With r2SCAN, we obtain for AgAuIn4 (Ama2, no. 40) (remark: doubtful: the cells may differ in a second way, such as a distortion that only some of them made, so their differences needn't come from the stated change) an energy relative to the ordered P-6m2 structure of -7.791 meV/atom.